{"formula": "La at an Ni site in a-Ni₅₀Zr₅₀", "case": "averaged over sites", "xc": "RPBE on r²SCAN geometries", "remark": "not checked against measurements; a learned potential made the glass; only 1 site gave a value; sites were chosen for an easy hop of the host's atom", "energy barrier for hopping into an adjacent Ni vacancy [eV]": 0.08}